{"formula": "unsupported (111) nanosheet comprising 5 cationic layers of orthorhombic Pbcn-HfO2", "case": "indexed using lattice parameters 4.9, 5.7 and 5.2 Å, applied biaxial strain of -1.5%, nothing adsorbed", "xc": "PBEsol on r2SCAN+rVV10 geometries", "remark": "not checked against measurements; the film left that phase as it relaxed, and what it became depends on the search", "(E_slab − N·E_bulk)/(2A), with E_bulk at the same strain as the slab [J m-2]": 1.033, "total energy minus that of the strain-free bulk P21/c structure [meV per cation]": 451.2, "magnitude of the vacuum-level offset between the two faces [eV]": 0.00}
{"formula": "a free-standing (100) film of 8 cation layers cut from tetragonal (P42/nmc) Hf0.5Zr0.5O2", "case": "indexed on a 3.6 × 3.6 × 5.2 Å cell, Hf and Zr in alternate planes, at -1.5% biaxial strain, bare", "xc": "HSE06 on r2SCAN+rVV10 geometries", "remark": "not checked against measurements; the film left that phase as it relaxed, and what it became depends on the search", "(E_slab − N·E_bulk)/(2A), with E_bulk at the same strain as the slab [J m-2]": 1.173, "total energy minus that of the strain-free bulk P21/c structure [meV per cation]": 467.8, "magnitude of the vacuum-level offset between the two faces [eV]": 0.00}
{"formula": "freestanding ZrO2 membrane with (100) faces and 2 cation layers, derived from the polar oIII polymorph (Pca2_1)", "case": "clean slab with relaxed in-plane lattice vectors, areas from the initial (as-cut) cell, polar axis along [001]", "xc": "one-shot HSE06 on r2SCAN+rVV10 orbitals and geometries", "remark": "not checked against measurements; the film left that phase as it relaxed, and what it became depends on the search", "surface excess energy per unit area relative to the parent crystal, averaged over both sides [J m-2]": 0.632, "energy difference E − Em (m: bulk monoclinic P21/c phase) [meV per cation]": 569.6}